First-principles data

Crystal; Symmetry; System; Functional; Result; observed
GaAlAs2; P1; -; LDA; "calculated widest gap near the Fermi level 1.024 eV; calculated gap between filled and empty levels 1.024 eV"; -
MgZnO₂; P3m1; neutral Mg on the Zn site (Mg_Zn), 36-atom simulation cell; HSE06@PBE; "calculated widest gap near the Fermi level 3.640 eV; calculated gap between filled and empty levels 3.640 eV"; Mg0.5Zn0.5O (alloy): band gap = 4.5 eV (film, metastable solid solution)
Ge2Si3; C2/m; Ga substituting for Ge (next to 1 Ge and 3 Si), 1 in 12; r2SCAN; "calculated widest gap near the Fermi level 0.595 eV; calculated gap between filled and empty levels 0.000 eV"; -
spinel cadmium chromium selenide; -; neutral Cr vacancy (V_Cr), 28-atom simulation cell; HSE06; "calculated widest gap near the Fermi level 0.267 eV; calculated gap between filled and empty levels 0.000 eV; net spin moment of the cell 18 μB; largest spin moment on one atom 3.191 μB"; undoped CdCr2Se4 (spinel, Fd-3m): band gap = 1.3 eV (298 K, approximate)